Computed values

cerussite (PbCO3) in #62 was studied in the Bethe-Salpeter equation (on r²SCAN's bands, from G0W0's gap), where its calculated photon energy of the first bright exciton (counted from G0W0's gap) equals 5.35 eV.

Within the Bethe-Salpeter equation (on r²SCAN's bands, from G0W0's gap), Sr2Sb2O7 weberite (gap: G0W0) is found to have a calculated photon energy of the first bright exciton (counted from G0W0's gap) of 4.22 eV.

NdBiAl2O6 in #146 (gap: G0W0) was studied in the Bethe-Salpeter equation (on r²SCAN's bands, from G0W0's gap) (remark: 4f levels left out), where its calculated photon energy of the first bright exciton (counted from G0W0's gap) equals 4.61 eV.

Sr2ZnGe2O7 melilite was studied in the Bethe-Salpeter equation (on r²SCAN's bands, from G0W0's gap), where its calculated photon energy of the first bright exciton (counted from G0W0's gap) equals 5.43 eV.